Computed values

Within DFT (PBE), monoclinic O6 Si2 Ti1 (No. 5) (+0.5% (100) biaxial strain) is found to have a calculated band gap of 4.30 eV.

cubic Co4 La1 Ni3 O12 (No. 204) was studied in PBE+U, where its net magnetic moment equals 0.55 μB per atom.